formula  space group  theory  remark  formation energy [eV per atom]
YLuTa2N4O2  Fmm2  HSE06  doubtful: it includes the strain energy of another functional's geometry  -2.0
Cs3Li3As2  R-3m  r2SCAN  -  -0.6
Ti2Mn2Co2GaAl  P-4m2  PET-OMat-S (machine-learned potential)  -  -0.4
TaHfW4  C2/m  r2SCAN  -  0.0